Simulation summary

Ca₃Mg₆Si₃Sn₂ (space group P6₃/m), carriers: holes, per-atom: 0.1 by r²SCAN -> superconducting critical temperature Tc at a hole concentration of 0.1 per atom in r2SCAN 10.0 K, r2SCAN superconducting transition temperature from anisotropic theory with 0.1 holes per atom 11.0 K, r2SCAN electron-phonon coupling constant λ at a doping of 0.1 holes per atom 0.96, logarithmic average phonon frequency ω_log at 0.1 holes per atom in r2SCAN 13.4 meV
MoS2 (space group P63/mmc), carriers: holes, per-atom: 0.1 by r²SCAN -> superconducting critical temperature Tc at a hole concentration of 0.1 per atom in r2SCAN 1.1 K, r2SCAN superconducting transition temperature from anisotropic theory with 0.1 holes per atom 1.7 K, r2SCAN electron-phonon coupling constant λ at a doping of 0.1 holes per atom 0.40, logarithmic average phonon frequency ω_log at 0.1 holes per atom in r2SCAN 25.2 meV; vs experimental value: MoS2 (P63/mmc): superconducting temperature 9.4 K (single crystal, electron-doped by ionic-liquid gating)